Calculations on Ba2RuZnO6 in No. 225 (uniaxial strain ∥ [111]: +2%, transverse dimensions constant) with HSE06 (remark: not the ground state) yield a net magnetic moment μ of 0.20 μB per atom. With PBEsol+D3, we obtain for ordered In0.5Al0.5Sb in No. 160 (remark: doubtful: it includes the strain energy of another functional's geometry) a total-energy difference E − E_P-4m2 of 6.17 meV/atom. With BLYP, we obtain for ordered Ge0.2Si0.8 in No. 119 (P = 1.5 GPa) a calculated direct band gap of 0.756 eV. With PET-OMAD-S (machine-learned potential), we obtain for ordered In0.5Al0.5N in No. 156 a volume of 12.9 Å3/atom. Calculations on MgPt2Ga in No. 139 with GGA-PBEsol (remark: without LO-TO splitting) yield a top zone-centre optical mode of 308 cm⁻¹. With SevenNet-l3i5 (machine-learned potential), we obtain for ZrV2Ga4 in I4/mmm a volume of 15.7 Å3/atom. Calculations on HfSnS4 in No. 164 (+1% isotropic strain within the (0001) plane) with PBEsol on HSE06 bands + SOC (remark: doubtful) yield an out-of-plane hole mobility at room temperature (normal to the strain plane) of 31.76 cm2/V·s. Calculations on RbLiPdF6 in No. 149 with GGA-PBEsol yield a low-frequency dielectric constant of 5.1. Calculations on Cu2HgSiSeTe3 in No. 8 with BEEF-vdW yield a volume of 28.2 Å3/atom. Calculations on ScInAl2N4 in C2/m (at 2 GPa) with r²SCAN yield a lowest zone-center optical phonon frequency (negative if imaginary) of 171.3 cm⁻¹, a mean phonon thermal conductivity κph at a temperature of 300 K of 13.99 W/(m K) and an orientation-averaged phonon thermal conductivity at room temperature for isotopically pure material of 14.00 W/(m K). With AM05, we obtain for Co2AlSi in No. 71 a density of electronic states g(E) within roughly 0.4 eV on either side of the Fermi level of 0.530 states/eV per atom, a spin polarisation near the Fermi level of 8.05 % and a maximum local spin moment of 0.552 μ_B. Calculations on ScAuO2 in No. 166 with PET-OMAD-S (machine-learned potential) yield a c44 of 14.92 GPa and a ν_VRH of 0.380. Calculations on LaPdCuZn in No. 160 with PET-OMat-S (machine-learned potential) yield a G_Hill of 26.86 GPa, a modulus of elasticity (Hill average) of 71.51 GPa, a c11 of 120.7 GPa, a c12 of 56.74 GPa, a c13 of 46.26 GPa and a c33 of 100.6 GPa. Calculations on Sr2PbSnO6 in P21/c (at 4 GPa) with r²SCAN yield a volume of 13.6 Å3/atom. Calculations on SrPdSb in P-6m2 (+3% uniaxial strain along [1-100], other dimensions held) with GGA-PBEsol (remark: doubtful) yield a strain-induced change in total energy of 9.552 meV/atom. Calculations on Ti6P in No. 162 with HSE06 yield a calculated bandgap energy of 0.00 eV. Calculations on HfSn2S6 in No. 148 with optB88-vdW yield a volume of 23.3 Å3/atom. With optB88-vdW, we obtain for Sr2PtH4 in No. 139 (+2% biaxial strain parallel to (001), zero out-of-plane strain) a strain-induced change in total energy of 3.930 meV/atom and a mean in-plane stress (negative in compression) of 2.038 GPa. Calculations on Nb3V in No. 63 with HSE06 yield a calculated bandgap energy of 0.00 eV. Calculations on InGaAl2N4 in No. 8 with r²SCAN+D3(BJ) yield a one-third of the trace of the high-frequency dielectric tensor of 5.222 and a static refractive index n(0) averaged over directions of 2.285. With SCAN, we obtain for Hf2MoPd in No. 123 a formation energy from the elements of -0.53 eV/atom. Calculations on Zr3Mg in No. 47 (in the Zr3Zn lattice) with GGA-PBEsol (remark: without LO-TO splitting) yield a top zone-centre optical mode of 303 cm⁻¹. Calculations on Al4BAs3P2 in No. 160 with r²SCAN yield a formation energy from the elements of -0.45 eV/atom. With GGA-PBEsol, we obtain for Sr4CdHgAs4 in No. 8 a volume of 27.9 Å3/atom.